Simulation summary

Crystal & Space group & System & Functional & Electron affinity [eV] \\
\hline
CsVS₃ & - & thin (100)-oriented layer, ~10 Å thick, indexed on the ordered crystal's axes, outermost S replaced by O & MS1 & 3.57 \\
ZrS2I2 & C2/m & sheet, 2 layers & r2SCAN+D3(BJ) & 4.59 \\
HgZn₂S₃ & Imm2 & (100) facet, 5.8 Å thin film & DFT-r2SCAN & 3.97 \\
Ag2ZnSiO4 & I-4 & (100) surface, 4.9 Å film & DFT-r2SCAN & 3.63 \\